First-principles data

[RPBE//r2SCAN+rVV10] Mo(100) surface carrying 1.3 adsorbed fluorine atoms per nm², with no termination before adsorption, lateral cell area of 0.79 nm² (remark: a rebuilt layer, which a real surface needn't reach; r2SCAN+rVV10 missed its lab check on level shifts; r2SCAN+rVV10's magnetism here may be an artefact): work function (WF) = 4.08 eV, Φ(modified) − Φ(unmodified) = 0.18 eV
[RPBE on rescaled PBEsol geometries] platinum [Fm-3m], isolated [111] wire in vacuum, 0.44 nm in diameter,, periodic cell containing 7 atoms (remark: this method missed its lab check on elements' work functions): WF = 4.97 eV
[rev-vdW-DF2] C-covered Al3Ti(110) surface with Al termination (atomic C adlayer), simulation cell of 1.4 nm² in the surface plane (remark: the surface itself rearranges; may be far too high, as forms that rebuild the surface were set aside): work function Φ at 11.4 nm⁻² = 4.08 eV
[RPBE//r2SCAN+rVV10] Al(110) surface carrying 26.7 adsorbed fluorine atoms per nm², with no termination before adsorption, lateral cell area of 0.90 nm² (remark: a rebuilt layer, which a real surface needn't reach; r2SCAN+rVV10 missed its lab check on level shifts): work function (WF) = 3.15 eV, Φ(modified) − Φ(unmodified) = -0.87 eV
[rev-vdW-DF2] an adlayer of SiCl on Si-terminated CoSi2(111), 1.12 nm² cell (remark: lies above a mixture of thinner and denser layers in rev-vdW-DF2): work function Φ at 3.6 nm⁻² = 5.29 eV, mean atoms-in-molecules (Bader) net charge per adsorbate at 3.6 per square nanometre = 0.04 e, work function Φ at 9.0 nm⁻² = 5.27 eV, mean atoms-in-molecules (Bader) net charge per adsorbate at 9.0 per square nanometre = 0.04 e
[rev-vdW-DF2] adlayer of atomic O on Al-terminated γ-TiAl(110), simulation cell of 1.37 nm² in the surface plane: work function Φ at 0.7 nm⁻² = 4.23 eV, mean atoms-in-molecules (Bader) net charge per adsorbate at 0.7 per square nanometre = -1.62 e
[PBEsol on rescaled r2SCAN geometries] elemental silver [Fm-3m], freestanding 0.95 nm thick membrane with (111) surface orientation, made, 4-layer slab (remark: this method missed its lab check on elements' work functions; may not be converged in k-points): WF = 4.64 eV
[rev-vdW-DF2] adlayer of dmpd on Ru(10-15), 1.69 nm² cell, dmpd: 2,4-dimethylpentadienyl (remark: a forced packing, past saturation): work function Φ at 3.0 nm⁻² = 3.61 eV, mean atoms-in-molecules (Bader) net charge per adsorbate at 3.0 per square nanometre = -0.56 e